DFT results

[r²SCAN] Cl on O's site in amorphous InGaZnO4, at an O site originally bonded to Zn at 1.91 Å, In at 2.16 Å, In at 2.16 Å, In at 2.29 Å (remark: a learned potential made the glass; not checked against measurements; one site in one model): energy change on filling the oxygen vacancy from ½Cl2 (charge 0 before and +1 after, Fermi level at the conduction band edge, negative if favourable) = -1.65 eV, energy change on filling the oxygen vacancy from ½Cl2 (charge +2 before and +1 after, Fermi level at the conduction band edge, negative if favourable) = -2.16 eV
[DD-PBE0 on HSE06 geometries] bixbyite In2O3, complex of substitutional gallium on the indium site and substitutional gallium on the indium site, charge +1, spin 1/2, on the In site with 6 O at a mean 2.18 Å and the In site with 6 O at a mean 2.19 Å, about C1 symmetry, nucleus: In with 6 O at 2.13 to 2.27 Å, 4.78 Å from the atom with the most spin: atomic spin population (Voronoi partitioning) = 0.000 electrons
[PBE0-D3(BJ) on r²SCAN+rVV10 geometries] amorphous Al2O3 network, one triplet O2 molecule, at one cell's lowest site, centred 2.47 Å from the nearest atom of the undisturbed glass, closest contact O to Al 2.40 Å (remark: not checked against measurements; a learned potential made the glass; the search can miss sites where the gas takes an electron or reacts): solution energy (relative to the free gas, negative if bound) = 1.37 eV
[PBE0-D3(BJ)//ωB97X-D3(BJ)] gas-phase dissociative electron attachment e⁻ + PdCp2 → PdCp + Cp⁻ (remark: not checked against measurements; a ground state's spin is unsure; a structure keeps a stray imaginary mode): thermochemical threshold at 0 K = 0.76 eV
[PBEsol ΔSCF on r²SCAN+rVV10 geometries] clean rutile SnO2(110), F atom (in F5Mo; bonded to Mo, and to Sn of the surface) of reacted MoF6 (split into F5Mo (on O and Sn) and F (on Sn)), coverage 0.78 per nm² (remark: its lab check passed, but had no case like this; other products may be lower; less sure, as electrons probably drifted into a level that the hole pulls down): F 1s binding energy (referenced to the vacuum level of the adsorbate-free surface, calibrated to one measured line) = 691.77 eV
[r²SCAN+rVV10] H-terminated 4H-SiC(0001) (one H per surface Si atom), band of the rock of CH3 bonded to N (mixed with the antisymmetric N-C stretch of CH3 bonded to N; the 2nd highest in wavenumber of 3 such; 4 modes per cell) at the reacting site after the step Si-H* + Hf(NMe2)4 → Si-Hf(NMe2)3* + HNMe2, 1.0 nm² cell (remark: the product may have lower forms): min. harmonic freq. in the band = 1139 cm⁻¹, harmonic wavenumber of the highest mode in the band = 1153 cm⁻¹
[LAK ΔSCF on r²SCAN geometries] Ru(0001)/a-Al2O3/Ru(0001), Ru atom (bonded to 9 Ru at 2.54 to 2.78 Å and 2 Al at 2.61 to 3.08 Å; in the electrode's outer plane) in a stack (remark: atoms' shifts narrowly missed their lab check; one small model of the interface; the stack has a lower, rebuilt form): EB^F(Ru 3d, solid) − EB^V(Ru 3d, RuO4 gas) = -15.67 eV, Ru 3d core-level shift (CLS) with respect to the mean line inside the electrode = -0.44 eV
[r²SCAN] cubic RuSi (Pm-3m), under a constant hydrostatic pressure of 8 GPa, in tension along [111], other stresses relaxed, stress and strain counted from the hydrostatic state: lowest normal-mode frequency of a small supercell at tensile strain ε = 5% (centre-of-mass translations omitted, negative for an unstable mode) = 3.35 THz, lowest normal-mode frequency of a small supercell at tensile strain ε = 7.5% (centre-of-mass translations omitted, negative for an unstable mode) = 1.88 THz
[HSE] polar orthorhombic (Pca21) HfO2 with Ag on 6.25% of the cation sites and compensating vacancies on 4.69% of the O sites, stress-free, one quasi-random Hf30Ag2O61 cell (remark: not checked against measurements): theoretical band gap (counting any defect levels) = 4.03 eV
[PBE0-D3(BJ)/SMD//B3LYP-D4] Si-C scission of SiF3-CH2NH2 by HF2⁻ in water, modelling a low-k film before or after plasma exposure, 3 further explicit waters, etchant at 1 mol/L, associative path (remark: this method missed its lab check): activation free energy at 25 °C (largest rise from the reactants or any earlier minimum) = 117.1 kJ mol⁻¹, per-bond log10 TST rate (rate in s⁻¹) for 1 M etchant at T = 25 °C = -7.7
[harmonic transition-state theory on rev-vdW-DF2] bond cleavage in adsorbed SiHF2 yielding SiF2* + H* on the Mo/Si termination of tetragonal MoSi2(110) (remark: this method missed its lab check on barriers; the saddle has no imaginary mode on a rigid slab; the saddle is mainly another motion than the bond's breaking): log10 of the forward rate constant in s⁻¹ at 200 °C = 10.8, log10 of the forward rate constant in s⁻¹ at 300 °C = 11.2, log10 of the forward rate constant in s⁻¹ at 400 °C = 11.5, log10 of the reverse rate constant in s⁻¹ at 300 °C, per site at unit coverages = 9.8
[r²SCAN] Si3N4 (β phase) (10-10), bare prior to replacing 2 N with 3 O (3.0 per square nanometre), recoil ejection of SiO from the surface, kick along the outward normal to the group SiO as a whole with ligands that it shared with its neighbours, which has 2 Si-N, 1 Si-O and 1 O-Si bonds to the surface and whose Si lies 0.88 Å below the highest atom, 1.32 nm² cell at 0 K: mean Si-N bond length between it and the substrate before the kick = 1.79 Å, d(Si–O) for the bond to the surface before the kick = 1.68 Å, d(O–Si) for the bond to the surface before the kick = 1.71 Å, Si-O bond distance internal to the group, pre-kick = 1.67 Å, total Bader charge of the group before recoil = 1.50 e, pre-kick Bader charge of the kicked Si = 3.09 e